HSE06 on r2SCAN geometries gives a Ga atom (neighbours O at 1.80, 1.84, 1.84 and 1.85 Å; nearest metal Ga at 2.90 Å; 2.68 Å from the defect) at an O vacancy (charge +2; the missing O was bonded to 3 Ga; nearest metals Ga at 2.1 Å, Ga at 2.3 Å, Ga at 2.7 Å, Ga at 2.7 Å and Ga at 3.8 Å) in amorphous indium-gallium oxide (1:5 In:Ga) (remark: such values missed their lab check; a learned potential made the glass) a ⁷¹Ga quadrupolar coupling constant C_Q of 21.7 MHz and a quadrupolar asymmetry parameter ηQ of 0.69. DFT-r2SCAN predicts that a Ga atom (bonded to 5 O; 2.45 Å from the defect) at interstitial H (charge -1; as a hydroxyl; nearest metals Ga at 2.4 Å, Ga at 2.5 Å, Ga at 2.7 Å, Ga at 2.7 Å and Ga at 2.8 Å) in amorphous Ga2O3 (remark: such values missed their lab check; a learned potential made the glass; metals trap two of the electrons) has a ⁷¹Ga quadrupolar coupling constant C_Q of -10.2 MHz and a quadrupolar asymmetry parameter ηQ of 0.79. HSE06 on r2SCAN geometries gives a Ga atom (bonded to 4 O; 3.69 Å from the defect) at an O vacancy (charge 0; the missing O was bonded to 1 In, 1 Ga and 1 Zn; nearest metals Ga at 1.7 Å, In at 1.8 Å, Zn at 1.9 Å, Ga at 3.7 Å and In at 4.0 Å) in amorphous InGaZnO_x (In/Ga/Zn molar ratio 1/2/1) (remark: such values missed their lab check; a learned potential made the glass) a ⁷¹Ga quadrupolar coupling constant C_Q of 15.9 MHz. DFT-r2SCAN gives a Ga atom (neighbours O at 1.85, 1.88, 1.92 and 2.19 Å; H at 1.61 Å; nearest metal Ga at 2.86 Å; 1.61 Å from the defect) at an O vacancy holding two H (charge 0; as two H on metals; the missing O was bonded to 2 Ga and 1 Zn; nearest metals Ga at 1.8 Å, Ga at 1.9 Å, Zn at 2.4 Å, Zn at 2.6 Å and Ga at 3.4 Å) in amorphous gallium-zinc oxide (1:1 Ga:Zn) (remark: such values missed their lab check; a learned potential made the glass; includes a lasting rearrangement of the glass) a ⁷¹Ga quadrupolar coupling constant C_Q of -17.4 MHz and a quadrupolar asymmetry parameter ηQ of 0.39. DFT-r2SCAN predicts that a Ga atom (bonded to 4 O; 3.91 Å from the defect) at an O vacancy holding one H (charge +1; as H on metal; the missing O was bonded to 1 In and 2 Ga; nearest metals Ga at 1.7 Å, Ga at 2.1 Å, In at 2.5 Å, Ga at 3.0 Å and Zn at 3.6 Å) in amorphous In-Ga-Zn oxide (In:Ga:Zn = 3:2:1) (remark: such values missed their lab check; a learned potential made the glass; the sign means little, as η is near 1) has a ⁷¹Ga quadrupolar coupling constant C_Q of 20.8 MHz and a quadrupolar asymmetry parameter ηQ of 0.93. LAK on r2SCAN geometries predicts that a Ga atom (bonded to 4 O; 3.93 Å from the defect) at an O vacancy holding two H (charge 0; as two H on metals; the missing O was bonded to 2 In and 2 Ga; nearest metals Ga at 2.2 Å, Ga at 2.2 Å, In at 2.3 Å, In at 2.8 Å and In at 3.4 Å) in amorphous indium-gallium oxide (1:1 In:Ga) (remark: such values missed their lab check; a learned potential made the glass) has a ⁷¹Ga quadrupolar coupling constant C_Q of 10.0 MHz. LAK on r2SCAN geometries predicts that a Ga atom (bonded to 4 O; to 5 O without the defect; 3.01 Å from the defect) at an O vacancy (charge +2; the missing O was bonded to 1 In and 2 Ga; nearest metals Ga at 2.0 Å, In at 2.0 Å, Ga at 3.0 Å, Ga at 3.1 Å and Ga at 3.5 Å) in amorphous InGaZnO_x (In/Ga/Zn molar ratio 2/3/1) (remark: such values missed their lab check; a learned potential made the glass) has a ⁷¹Ga quadrupolar coupling constant C_Q of -25.7 MHz. DFT-r2SCAN gives a Ga atom (bonded to 5 O; 3.72 Å from the defect) at interstitial H (charge -1; as a hydroxyl; nearest metals Ga at 2.4 Å, Ga at 2.6 Å, Zn at 2.6 Å, Ga at 2.7 Å and Zn at 2.9 Å) in amorphous gallium-zinc oxide (5:1 Ga:Zn) (remark: such values missed their lab check; a learned potential made the glass; metals trap two of the electrons; includes a lasting rearrangement of the glass) a ⁷¹Ga quadrupolar coupling constant C_Q of 21.6 MHz and a quadrupolar asymmetry parameter ηQ of 0.33.